When the band of the Si-O stretch of OH bonded to Si (mixed with the motion of the slab's own bonds; bend of OH bonded to Si; the higher in wavenumber of 2 such; 2 modes per cell) at the reacting site after the step O-H* + SiMe3(NEt2) → O-SiMe2(NEt2)* + CH4 on (101)-oriented alpha-cristobalite SiO2 with 4.9 Q3 Si-OH surface sites per nm² (A_cell = 1.6 nm²) is calculated with rev-vdW-DF2 (remark: the product may have lower forms), the mean length of the stretching bonds is 1.632 Å.